When gaseous NiClBr (name: bromochloronickel) is calculated with B2GP-PLYP-D3(BJ)//ωB97X-D3(BJ) (remark: not checked against measurements; a ground state's spin is unsure), the adiabatic ionization energy is 10.82 eV.
When the reaction Mo(MeCp)(CO)2(NO) → C8H6MoNO3* + H* (by C-H scission; Mo(MeCp)(CO)2(NO) = dicarbonyl(methylcyclopentadienyl)(nitrosyl)molybdenum) on bare Co(0001) slab (0.84 nm² surface unit cell) is calculated with r2SCAN+rVV10 (remark: other bonds change too), the C-H distance at the transition state (a bond that the reaction breaks) is 1.64 Å and the lower bound on the transition state's imaginary frequency is 970 cm-1.
We ran rev-vdW-DF2 on dissociation of adsorbed CH3C(O)CHC(CH)O into CH3C(O)CHC(C)O* and H* on Si-terminated CoSi2(111) (remark: this method missed its lab check; the surface itself rearranges) and found that its activation barrier from the adsorbed reactant is 0.94 eV.
When the reaction Mo(CO)6 → MoC6O6(NH2)* (in which the surface's Si-N bond parts, with what it took from the surface in brackets) at a full inhibitor layer of butylamine (bound by BuNH2 → C4H11N*; 1.7 per nm²), less one molecule per cell, on amorphous Si3N4 with 4.3 NH2 and 4.3 NH per nm² (1.16 nm² cell) is calculated with r2SCAN+rVV10 (remark: one patch of a glass that a learned potential made; the slab has a lower form), the Bader charge of the reacting Si atom at the transition state is 3.14 e, the Bader charge of the reacting N atom at the transition state is -1.28 e, the Bader charge of the reacting C atom at the transition state is 0.93 e and the Bader charge of the reacting O atom at the transition state is -1.29 e.
We ran RPBE//rev-vdW-DF2 on the reaction Al(CH3)F* → AlF* + CH3* on Al/Rh-terminated RhAl(110) and found that its activation barrier from the adsorbed reactant is 0.82 eV.
We ran transition-state theory on HSE06-D3(BJ)//r2SCAN+rVV10 with a CCSD(T) cluster correction on the etch step (*Si)2(*SiH)Si(OH) + HF(g) + H2O(g) → (*Si)(*SiH)SiF(OH) + *SiH + H2O(g) (HF breaking the Si-Si back bond, with H2O as the proton's relay) on Si(100)-(2×1) with mixed OH/H termination, one OH and one H on every dimer, all OH on a common side of the row (surface unit cell of 1.18 nm²) (remark: r2SCAN+rVV10 missed its lab check on barriers; a higher saddle may lie on the way) and found that its log10 of the rate constant of crossing the barrier in s⁻¹ (from the adsorbed state, 25 °C) is -20.9, its log10 of the rate constant of crossing the barrier in s⁻¹ (from the adsorbed state, 250 °C) is -6.6 and its log10 of the rate constant of crossing the barrier in s⁻¹ (from the adsorbed state, 600 °C) is 1.0.
When As on the Si site next to P on the Si site in α-quartz silicon dioxide (P3221, #154) (charge -1, spin 1/2, about C1 symmetry, nucleus: P with 4 O at 1.45 to 1.57 Å, part of the defect, 3.87 Å from the atom with the most spin) is calculated with HSE06 (remark: this charge is never the stable one; the isotropic part lacks core polarization), the principal ³¹P hyperfine value (smallest in size) is 19.7 MHz, the principal ³¹P hyperfine value (middle in size) is 20.9 MHz and the principal ³¹P hyperfine value (largest in size) is 27.0 MHz.
We ran HSE06 on r2SCAN geometries on an extra Zn atom in amorphous SiOₓ with x = 1.75 (ε_F = E_g/2, referenced to the VBM) (remark: not checked against measurements; the glass is a bond-switching model; no lower charge was tried) and found that its most stable charge state is 0.00 e.
When an O atom (bonded to 4 In at 2.10 to 2.51 Å) in amorphous In2O3 (defect-free, quenched sample 3) is calculated with LAK on r2SCAN geometries (remark: such values missed their lab check; a learned potential made the glass), the quadrupole coupling C_Q of ¹⁷O is 2.87 MHz.
When the gas-phase reaction Cd(OtBu)2 → Cd(OtBu) + OtBu is calculated with a collision-limit estimate on CCSD(T)//PBE0-D3(BJ) (remark: not checked against measurements), the log10 of an upper bound on the high-pressure rate constant in s⁻¹ (200 °C) is -13.7, the log10 of an upper bound on the high-pressure rate constant in s⁻¹ (300 °C) is -7.9 and the log10 of an upper bound on the high-pressure rate constant in s⁻¹ (400 °C) is -3.7.
When the reaction MoOI3* → MoOI2* + I* on Si-terminated hexagonal MoSi2(10-11) is calculated with rev-vdW-DF2 (remark: this method missed its lab check; the surface itself rearranges), the activation barrier from the adsorbed reactant is 0.01 eV.
We ran r2SCAN on HSE06 geometries on a N-site vacancy next to H at an interstitial site in w-aluminum nitride (charge +1, spin 1/2, about C1 symmetry, nucleus: Al with 4 N at 1.88 to 1.90 Å, 3.02 Å from the atom with the most spin) (remark: this charge is never the stable one; the isotropic part lacks core polarization) and found that its isotropic ²⁷Al hyperfine coupling a is 16.4 MHz and its axial ²⁷Al hyperfine coupling b (A∥ = a + 2b) is 1.10 MHz.
We ran r2SCAN+rVV10 on the reaction PH3(g) → PH2* + H* (dissociative adsorption) at the two atoms of one dimer (bare Ge and bare Ge) on bare Si0.5Ge0.5(001)-2×1 surface, epitaxially strained to silicon (−2.0%) (surface cell area 2.36 nm²) (remark: one random arrangement of the alloy; the adsorbed state is at another site) and found that its zero-point correction to the activation barrier (from the adsorbed state) is -0.11 eV and its zero-point correction to the adsorption energy before reaction is 0.09 eV.
When the gas-phase EI fragmentation pathway C2F3I + e⁻ → CFICF + F⁺ + 2e⁻ (parent molecule: trifluoroiodoethylene) is calculated with CCSD(T)//ωB97X-D3(BJ), the thermochemical threshold energy at 0 K is 22.68 eV.
When one Kr atom on free-standing graphene with a six-atom hole (one ring) whose 6 rim atoms each carry one H is calculated with r2SCAN+rVV10 (remark: r2SCAN+rVV10 missed its lab check on the few such cases measured), the energy relative to the free gas (at the transition state for passing through) is 2.96 eV, the adsorption energy (in its physisorption well, negative if bound) is -0.170 eV and the barrier to pass through the sheet from its physisorption well is 3.13 eV.
When FE PbTiO3 (tetragonal, P4mm, (001) orientation) between the Rh-terminated faces of two RhAl(001) electrodes shorted together (16 cation planes thick, ending in TiO2 below and PbO above, CsCl-type RhAl strained to fit the film, abrupt single-domain model, polarized away from the top interface, at the interface that the polarization points away from) is calculated with r2SCAN+rVV10 (remark: not checked against measurements; the electrode is strained by up to 7.8%), the distance from the film's outermost cations to the electrode's first plane is 2.54 Å, the buckling of the electrode's first plane is 0.19 Å, the Bader charge of the nearer half of the electrode is 1.39 e/nm², the mean Bader charge of the film's outermost O is -1.14 e and the greatest height of the film's O beyond its outermost cations is 0.44 Å.